Computed values

- HfZr$_{4}$MoN$_{6}$ [P3m1, trigonal], lead atom occupying a zirconium lattice site (site 1 of 4), substituted fraction x = 1/16: r²SCAN+SOC (remark: doubtful: it includes the strain energy of another functional's geometry) substitutional energy 6.08 eV